First-principles data

HSE06 hybrid DFT predicts that a tin atom occupying a hafnium lattice site in t-hafnium oxide (remark: the host's gap may be too narrow) has a transition level ε(0/-2) measured from the VBM of 4.41 eV and a transition level ε(0/-2) measured down from the CBM of 1.90 eV.